Calculations on α-GeTe (R3m) (-1.5% biaxial strain in the (0001) plane) with GGA-PBEsol yield an εzz (z normal to the (0001) plane) of 1.418 %.

Calculations on InGaAlSb₃ (P3m1, no. 156) (biaxially strained by -3.6% in the (0001) plane) with GGA-PBEsol yield an εzz (z normal to the (0001) plane) of 2.070 %.

Calculations on molybdenum phosphide (P6₃/mmc, no. 194) (biaxially strained by +2% in the (0001) plane) with GGA-PBEsol yield an εzz (z normal to the (0001) plane) of -1.310 %.

With GGA-PBEsol, we obtain for Sc3In2AlN6 (P3m1) (-0.75% biaxial strain in the (0001) plane) an εzz (z normal to the (0001) plane) of 0.357 %.

With GGA-PBEsol, we obtain for ZrNb4C2N3 (R3m) (-0.8% biaxial strain in the (0001) plane) an εzz (z normal to the (0001) plane) of 0.766 %.

Calculations on In2Al3As5 (R3m) (-3% biaxial strain in the (0001) plane) with GGA-PBEsol yield an εzz (z normal to the (0001) plane) of 1.789 %.

With PBE+D3(BJ), we obtain for TiReS₂Se₂ (P6̄m2, no. 187) (biaxially strained by -1.5% in the (0001) plane) an εzz (z normal to the (0001) plane) of 0.465 %.

With GGA-PBEsol, we obtain for Nb5P6 (P63/mcm) (-1.5% biaxial strain in the (0001) plane) an εzz (z normal to the (0001) plane) of 1.312 %.

Calculations on WMoS₂Te₂ (P3m1, no. 156) (biaxially strained by +4.5% in the (0001) plane) with PBE+D3(BJ) yield an εzz (z normal to the (0001) plane) of -1.641 %.

Calculations on YFe₃ (R3̄m, no. 166) (biaxially strained by -2.4% in the (0001) plane) with GGA-PBE yield an εzz (z normal to the (0001) plane) of 1.633 %.

With GGA-PBE, we obtain for TiCoSi (P6̄2m, no. 189) (biaxially strained by +0.5% in the (0001) plane) an εzz (z normal to the (0001) plane) of -0.474 %.

With GGA-PBEsol, we obtain for PdGeO₂ (R3̄m, no. 166) (biaxially strained by -1.2% in the (0001) plane) an εzz (z normal to the (0001) plane) of 1.111 %.

With GGA-PBEsol, we obtain for BiRuO3 (R3c) (-3% biaxial strain in the (0001) plane) an εzz (z normal to the (0001) plane) of 4.926 %.

Calculations on TaMoCo6 (P-6m2) (-1.5% biaxial strain in the (0001) plane) with GGA-PBEsol yield an εzz (z normal to the (0001) plane) of 0.934 %.

With r²SCAN, we obtain for InGa₅As₅Sb (P3m1, no. 156) (biaxially strained by +1.2% in the (0001) plane) an εzz (z normal to the (0001) plane) of -0.455 %.

With PBE+D3(BJ), we obtain for TaMoS₄ (P6̄m2, no. 187) (biaxially strained by -2.4% in the (0001) plane) an εzz (z normal to the (0001) plane) of 0.629 %.